DD-PBE0 on HSE06 geometries predicts that a pair made of Mn replacing Ga and interstitial N in GaN (charge -1, spin 2, about Cs symmetry, nucleus: Ga with 4 N at 1.89 to 1.96 Å, 3.21 Å from the atom with the most spin, mean of 2 alike) (remark: the isotropic part lacks core polarization) has an isotropic hyperfine parameter a(⁶⁹Ga) of 9.13 MHz and a dipolar hyperfine coupling T(⁶⁹Ga) (A∥ = A_iso + 2T) of 0.49 MHz. HSE06 predicts that Sr replacing Ga in β-Ga₂O₃ (No. 12) (charge +2, spin 3/2, on the Ga site with 6 O at a mean 2.00 Å, about Cs symmetry, nucleus: Ga with 4 O at 1.83 to 1.92 Å, 4.67 Å from the atom with the most spin, mean of 2 alike) (remark: a lower, rearranged state exists; a state with opposed spins is lower; the ground state is unsure; the isotropic part lacks core polarization) has an isotropic hyperfine parameter a(⁶⁹Ga) of -15.9 MHz and a dipolar hyperfine coupling T(⁶⁹Ga) (A∥ = A_iso + 2T) of 0.22 MHz.